Calculated properties

r²SCAN run on TlNiS (P4/nmm) (remark: the magnetic order is undecided) finished: magnetic moment = 0.0 μB/atom
r²SCAN run on Bi12In3MnO28 (P1) finished: density = 8.79 g/cm3, E_hull (compound itself excluded from the hull) = 55 meV/atom, atomisation energy per atom = 3.97 eV/atom
r²SCAN run on Cd3PdRb (Imma) finished: density = 6.09 g/cm3, E_hull (compound itself excluded from the hull) = 33 meV/atom, atomisation energy per atom = 1.81 eV/atom, density of states at the Fermi energy = 0.42 per eV per atom
r²SCAN run on GaAlP2 (P-4m2), (001) surface finished: surface energy = 1.2 J/m^2
r2SCAN+rVV10 run on In2RbTl2 (I4/mmm) finished: rigidity modulus = 11 GPa, tensile modulus = 29 GPa
r²SCAN run on Cu4MnPd3 (Im-3m) finished: maximum local moment m_max = 4.07 Bohr magnetons, saturation magnetisation μ_0M_s = 0.51 T, magnitude of the spin polarization at the Fermi level = 41 %, lowest energy among non-FM spin configurations, referenced to FM = 5 meV per magnetic atom
r2SCAN+rVV10 run on Cd2Mg2SeTe3 (P-4m2), neutral vacant Cd site (VCd), Cd-rich finished: energy of formation = 3.0 eV
r2SCAN+rVV10 run on NbSSe (Pnnm) finished: volume = 21 Å³ per atom
r²SCAN run on Ca3Ge4Ni4 (Immm) finished: compression modulus = 89 GPa
r²SCAN run on TaNb2C3 (C2/m), dilute S solute finished: solution energy of S on the C site = 0.88 eV, E_sol(S_C) at the solubility limit = 2.26 eV, volume change per S atom substituting for C = 10.5 Å3
r²SCAN run on Ag2AuMg (I4/mmm), (001)-oriented surface finished: surface energy = 1.0 J/m^2
r²SCAN run on LaO4Ra3 (C2/m) finished: magnetic moment = 0.0 μB/atom
r²SCAN run on MAX-phase CGeHf2 finished: rigidity modulus = 103 GPa, tensile modulus = 257 GPa
r²SCAN run on Hf6N4Zn (Cmcm) finished: density = 13.20 g/cm3, E_hull (compound itself excluded from the hull) = 33 meV/atom, atomisation energy per atom = 6.80 eV/atom, density of states at the Fermi energy = 0.33 per eV per atom
r²SCAN run on N9ScTi9 (P-1), dilute solid solution of copper finished: solution energy of Cu = 2.72 eV, ΔH_sol(Cu) at saturation = 2.72 eV, relaxation volume of the Cu solute = 0.5 Å3, excess of the dissolution enthalpy at saturation over its element-referenced value = 0.00 eV
RPBE run on LiO2Ti (I41/amd), (001)-oriented surface, slab: large finished: E_ads(H) from RPBE = 0.04 eV, E_ads(N) from RPBE = 2.48 eV, RPBE adsorption energy difference E_ads(H) − E_ads(N) = -2.439 eV
r2SCANh run on InTe2Y (R-3m), neutral vacant Te site (VTe), Te-rich finished: energy of formation = 3.8 eV
r2SCAN+rVV10 run on Heusler Co2GeZn finished: compression modulus = 195 GPa
r²SCAN run on LaAl3O6 (C2/c) finished: E_form = -3.4 eV/atom
a fit to the RPA's screening (on r2SCAN's bands) run on GaO3Sc (P63cm) finished: screening parameter μ = 1.45 Å⁻¹
RPBE run on Al3Fe7 (R-3m), (11-20)-oriented surface, slab: large finished: E_ads of COOH (RPBE) = -0.90 eV, E_ads of HCOO (RPBE) = -1.41 eV, ΔE_COOH* − ΔE_HCOO* calculated with RPBE = 0.502 eV
r²SCAN run on Mo4Nb5Ti2 (C2/m) finished: magnetic moment = 0.0 μB/atom
r²SCAN run on BeCdGe2N4 (I-4) finished: magnetic moment = 0.0 μB/atom
r²SCAN run on wurtz-stannite Cu2MgSe4Si, neutral vacant Se site (VSe), Se-rich finished: energy of formation = 2.9 eV